Computed values

Formula & Symmetry & Case & Functional & Remark & Result & observed \\
\hline
tetragonal ScAgCr₂O₈ & I-4m2 & at 7.5 GPa & r2SCAN meta-GGA & - & length of lattice vector a 6.815 Å; unit-cell edge length c 6.017 Å; ρ 4.573 g/cm^3; mean nearest-neighbour (NN) spacing 1.728 Å & - \\
tetragonal InAlP₂ & I-42d & +1.5% biaxial strain in the (001) plane & HSE06 hybrid DFT & - & length of lattice vector a 5.771 Å; unit-cell edge length c 11.14 Å; ρ 3.646 g/cm^3; mean nearest-neighbour (NN) spacing 2.429 Å; shortest bond length from In to its first coordination sphere 2.563 Å; longest center-to-vertex distance in the In coordination polyhedron 2.563 Å & - \\
hexagonal HfTe₂ & P6₃mc & -2% biaxial strain in the (0001) plane & r2SCAN+rVV10 & - & length of lattice vector a 3.892 Å; unit-cell edge length c 13.90 Å; ρ 7.900 g/cm^3; mean nearest-neighbour (NN) spacing 2.867 Å; shortest bond length from Hf to its first coordination sphere 2.865 Å; longest center-to-vertex distance in the Hf coordination polyhedron 2.870 Å & - \\
orthorhombic CaMgSeS & Amm2 & -2.4% uniaxial strain along [010] & HSE06 hybrid DFT & - & length of lattice vector a 5.669 Å; b lattice parameter 4.073 Å; unit-cell edge length c 16.38 Å; ρ 3.081 g/cm^3; mean nearest-neighbour (NN) spacing 2.580 Å; shortest bond length from Ca to its first coordination sphere 2.734 Å & - \\
monoclinic ZrTiS₃Se & Cm & - & r2SCAN+D3(BJ) & - & length of lattice vector a 6.198 Å; b lattice parameter 3.580 Å; unit-cell edge length c 11.71 Å; ρ 4.015 g/cm^3; mean nearest-neighbour (NN) spacing 2.511 Å; average distance from Ti to its 6 nearest neighbors 2.506 Å & - \\
cubic InN & - & -2.4% uniaxial strain along [111] & r2SCAN meta-GGA & - & length of lattice vector a 4.985 Å; ρ 6.910 g/cm^3; mean nearest-neighbour (NN) spacing 2.151 Å; shortest bond length from In to its first coordination sphere 2.151 Å; longest center-to-vertex distance in the In coordination polyhedron 2.162 Å; mean ε_trans 0.617 % & unstrained InN (3C, F-43m): a = 4.98 Å (298 K); unstrained InN (cubic, F-43m): density 6.97 g/cm³ (X-ray) \\
TiCo2Pt & P4/mmm & -2.25% biaxial strain in the (001) plane & r2SCAN meta-GGA & doubtful & length of lattice vector a 3.610 Å; unit-cell edge length c 3.880 Å; ρ 11.85 g/cm^3; mean nearest-neighbour (NN) spacing 2.553 Å; shortest bond length from Co to its first coordination sphere 2.553 Å; longest center-to-vertex distance in the Co coordination polyhedron 2.650 Å & - \\
rhombohedral SnGe₄ & R3m & +1.6% uniaxial strain along [0001] & r2SCAN meta-GGA & - & length of lattice vector a 4.137 Å; unit-cell edge length c 51.64 Å; ρ 5.327 g/cm^3; mean nearest-neighbour (NN) spacing 2.521 Å; shortest bond length from Sn to its first coordination sphere 2.592 Å; longest center-to-vertex distance in the Sn coordination polyhedron 2.682 Å & - \\